Simulation summary

Compound & Space group & Method & Remark & Result \\
\hline
VMn4Co10Ga5 & R-3m & r2SCAN & - & bare plasma frequency ω$_{pl}$ 2.23 eV; Fermi velocity v$_{F}$ (rms) 2.12 ×10⁵ m/s; ρ·λ 23.2 ×10⁻¹⁶ Ω m²; min. plasma freq. 0.33 eV; max. plasma freq. 2.73 eV; best-axis ρλ 15.6 ×10⁻¹⁶ Ω m² \\
Zn$_{3}$Pt$_{4}$Sr$_{2}$Sb & P$\bar{4}$m2 & r2SCAN & - & electric field gradient V$_{zz}$ at Sr 1.56 ×10²¹ V/m²; asymmetry parameter η of the Sr EFG tensor 0.17; absolute value of the nuclear quadrupole coupling constant of strontium 11.5 MHz; highest pure quadrupole resonance frequency of strontium 1.91 MHz; electric field gradient V$_{zz}$ at Sb -4.51 ×10²¹ V/m²; asymmetry parameter η of the Sb EFG tensor 0.00 \\
Ca3SbP & P21/c & r²SCAN+rVV10 & - & mean atoms-in-molecules (AIM) charge on Ca 1.39 e; mean atoms-in-molecules (AIM) charge on Sb -2.10 e; mean atoms-in-molecules (AIM) charge on P -2.06 e \\
Sc$_{2}$Ba$_{3}$O$_{5}$Te & P4/mmm & r2SCAN & - & calculated change in the smallest direct energy gap per unit volumetric strain -3.31 eV; K 76.6 GPa \\
AgSr$_{2}$Br$_{5}$ & C2/c & r²SCAN+rVV10 & - & electric field gradient V$_{zz}$ at Ag 2.60 ×10²¹ V/m²; asymmetry parameter η of the Ag EFG tensor 0.88; electric field gradient V$_{zz}$ at Sr -2.43 ×10²¹ V/m²; asymmetry parameter η of the Sr EFG tensor 0.75; absolute value of the nuclear quadrupole coupling constant of strontium 17.9 MHz; highest pure quadrupole resonance frequency of strontium 2.84 MHz \\
PbFeGe$_{3}$O$_{7}$(OH)$_{2}$·H$_{2}$O & P2$_{1}$/m & r²SCAN+U & - & H 1s PDOS per atom integrated over occupied states 0.3; VBM-referenced center of mass of the occupied H 1s partial DOS -8.21 eV \\
BiAg$_{2}$O$_{3}$ & Pnn2 & r2SCAN & - & m$_{h}$* (∥ b) 1.0 m_e; hole effective mass along the c axis 1.2 m_e; hole effective mass along the a axis 2.2 m_e \\
ScRuRhGe & F-43m & r2SCAN & - & distance between the nearest ruthenium and germanium atoms 2.67 angstrom; distance between the nearest scandium and rhodium atoms 2.67 angstrom; distance between the nearest scandium and ruthenium atoms 2.67 angstrom \\
SrNiF4 & P21/c & r²SCAN+U & - & formation energy per atom -3.26 eV atom⁻¹ \\
Ni$_{2}$Si$_{3}$ & P6$_{3}$/mmc & r2SCAN & - & unscreened free-carrier plasma energy ħω_p 6.41 eV; minimum Drude plasma frequency over polarization directions 5.26 eV; lowest plasmon energy 20.00 eV; solar absorptance α$_{s}$ (opaque) 41 %; visible light transmittance of a 10 nm film 35 %; hyperbolic spectral bandwidth Δ(ħω) 0.00 eV \\
Mg3B7O13S & I-4c2 & r2SCAN & - & calculated minimum direct band gap 1.06 eV \\
C$_{12}$H$_{8}$N$_{6}$ & P2$_{1}$/c & r²SCAN+rVV10 & - & distance between the nearest carbon and hydrogen atoms 1.08 angstrom; shortest N–N distance 1.31 angstrom; distance between the nearest carbon and nitrogen atoms 1.34 angstrom; shortest C–C distance 1.39 angstrom \\
La$_{4}$SiTeS$_{2}$ & P2/m & r²SCAN+rVV10 & - & bare plasma frequency ω$_{pl}$ 3.31 eV; Fermi velocity v$_{F}$ (rms) 5.51 ×10⁵ m/s; ρ·λ 25.9 ×10⁻¹⁶ Ω m²; min. plasma freq. 2.90 eV; max. plasma freq. 3.72 eV; best-axis ρλ 21.8 ×10⁻¹⁶ Ω m² \\
Eu$_{2}$H$_{3}$P$_{3}$O$_{9}$ & P$\bar{1}$ & r2SCAN & - & saturation magnetization 0.62 T \\
ZnBi$_{2}$S$_{4}$ & Fd$\bar{3}$m & r²SCAN+rVV10 & - & formation energy relative to the convex hull 91 meV atom⁻¹; cohesive energy 3.24 eV atom⁻¹; calculated density 5.88 g/cc; formation energy with SOC -0.412 eV atom⁻¹ \\
K$_{2}$SeBr$_{2}$F$_{4}$ & I4/mmm & r2SCAN & - & average volume per atom 21.7 Å³/atom \\
ScTi5In2 & Amm2 & r2SCAN & - & shortest Ti–Ti distance 2.80 angstrom; distance between the nearest scandium and indium atoms 2.95 angstrom; distance between the nearest titanium and indium atoms 2.96 angstrom \\
NH$_{4}$Li$_{2}$Be$_{2}$F$_{7}$ & Pnma & r2SCAN & - & distance between the nearest nitrogen and hydrogen atoms 1.02 angstrom; distance between the nearest beryllium and fluorine atoms 1.53 angstrom; distance between the nearest lithium and fluorine atoms 1.82 angstrom \\
NO$_{2}$F & P2$_{1}$/c & r²SCAN+rVV10 & - & distance between the nearest nitrogen and oxygen atoms 1.17 angstrom; distance between the nearest nitrogen and fluorine atoms 1.50 angstrom \\
Pb2V2O5(SeO3)2 & P-1 & r2SCAN & - & formation energy per atom -1.70 eV atom⁻¹ \\
C$_{12}$H$_{8}$CuN$_{2}$O$_{4}$ & Cc & r²SCAN+rVV10 shifted to the HSE06 gap & - & 589 nm refractive index for polarization 25° off the c-axis 1.61; n (λ = 589 nm, E at 32° to a) 1.66; RI at 589 nm (along b) 1.69 \\
ordered Rb$_{1.5}$K$_{0.5}$S & P$\bar{4}$m2 & r²SCAN+rVV10 & - & distance between the nearest potassium and sulfur atoms 3.28 angstrom; distance between the nearest rubidium and sulfur atoms 3.28 angstrom \\
Ce$_{3}$LaO$_{4}$ & Pm$\bar{3}$m & r²SCAN+U & - & distance between the nearest cerium and oxygen atoms 2.54 angstrom; distance between the nearest lanthanum and oxygen atoms 2.54 angstrom \\
Co$_{6}$TiP$_{4}$ & P$\bar{6}$m2 & r2SCAN & metallic, and in good metals electrons carry most of the heat & ratio of bulk modulus to shear modulus 2.21; P-wave velocity V$_{P}$ 7.23 km/s; shear-wave speed c$_{s}$ 3.84 km/s; Debye sound velocity v$_{D}$ 4.29 km/s; Debye temperature (Θ$_{D}$) 574 K; amorphous limit of the lattice thermal conductivity 1.7 W/mK \\
NbTi$_{2}$Zr & Pmma & r2SCAN & - & Zr 4d PDOS per atom integrated over occupied states 3.2; Zr 4d-band center vs. E$_{F}$ (occupied states) -1.48 eV; Ti 3d PDOS per atom integrated over occupied states 2.8; Ti 3d-band center vs. E$_{F}$ (occupied states) -1.31 eV; Nb 4d PDOS per atom integrated over occupied states 4.5; Nb 4d-band center vs. E$_{F}$ (occupied states) -1.66 eV \\
C$_{4}$H$_{8}$O$_{2}$ & P$\bar{1}$ & r²SCAN + SOC & - & SOC-corrected r2SCAN band gap 5.65 eV \\
BiFeB$_{2}$O$_{6}$ & R$\bar{3}$ & r²SCAN+U & - & electric field gradient V$_{zz}$ at Bi -9.89 ×10²¹ V/m²; asymmetry parameter η of the Bi EFG tensor 0.01; absolute value of the nuclear quadrupole coupling constant of bismuth 101 MHz; highest pure quadrupole resonance frequency of bismuth 16.8 MHz; electric field gradient V$_{zz}$ at Fe -0.70 ×10²¹ V/m²; asymmetry parameter η of the Fe EFG tensor 0.04 \\
Al$_{2}$Ag$_{4}$Mg & I4/mmm & r2SCAN & - & distance between the nearest silver and aluminum atoms 2.74 angstrom; distance between the nearest magnesium and silver atoms 2.74 angstrom \\
Sn$_{2}$OBrF & Cmme & r2SCAN & - & hole effective mass along the a axis 0.65 m_e; hole effective mass along the c axis 1.3 m_e; m$_{h}$* (∥ b) 3.0 m_e \\
Cu$_{3}$BiSr$_{2}$O$_{6}$ & P4/mmm & r2SCAN & - & average volume per atom 14.2 Å³/atom \\
EuPdF6 & R-3 & r2SCAN & - & Eu atomic magnetic moment μ(Eu) 6.02 Bohr magnetons; Pd atomic magnetic moment μ(Pd) 0.54 Bohr magnetons \\
Na$_{2}$Mg(SeO$_{4}$)$_{2}$·2H$_{2}$O & P$\bar{1}$ & r2SCAN & - & band-gap shift per unit pressure 48.4 meV/GPa; calculated band gap volume deformation potential -2.15 eV; calculated change in the smallest direct energy gap per unit volumetric strain -2.21 eV; K 44.5 GPa \\